Calculated properties

wurtzite AlN with Sc on 27.1% of the cation sites, (0001) film at +1% biaxial strain, one quasi-random Al35Sc13N48 cell, uniform polarization reversal through the layered hexagonal structure by DFT (LDA) (remark: not checked against measurements) -> switching barrier 160.2 meV per formula unit, energy of the reversed state relative to the start, with the dopants left in place 2.7 meV per formula unit